Q: What does HSE06 on r2SCAN geometries give for an In atom (neighbours O at 2.12, 2.12, 2.13, 2.14 and 2.22 Å; nearest metal Zn at 3.12 Å; 5.06 Å from the defect) at an O vacancy holding one H (charge 0; as H on metal; the missing O was bonded to 2 In, 1 Ga and 1 Zn; nearest metals In at 1.9 Å, In at 2.1 Å, Zn at 2.2 Å, Ga at 3.3 Å and Ga at 3.4 Å) in amorphous InGaZnO₄ (remark: a learned potential made the glass; it may ionize in a larger cell; this form is never the stable one in HSE06)?
A: The s-channel spin population in the atom's projector augmented-wave sphere is 0.003 electrons, the p spin population ρ_p inside the atom's PAW sphere is 0.000 electrons and the atomic d spin population ρ_d within the PAW radius is 0.000 electrons.